Computed values

* adsorbate-free Ir(111) surface, ordered monolayer of the carboxylic acid C12H24O2 (R-COOH → RCOO* + ½ H2, R = undecyl), molecules packed at 5.24 per nm², 1 to a cell: rev-vdW-DF2 (remark: not checked against measurements) WF of the uncoated surface 5.79 eV